gaseous CoCp(C4H6), name: (butadiene)(cyclopentadienyl)cobalt | ωB97M-V//ωB97X-D3(BJ) | contribution of cobalt 3d atomic orbitals to the molecular orbital that loses an electron on vertical ionization 83 % | contribution of carbon 2p atomic orbitals to the molecular orbital that loses an electron on vertical ionization 13 % | RMS radius of the orbital vacated by vertical ionization 1.1 Å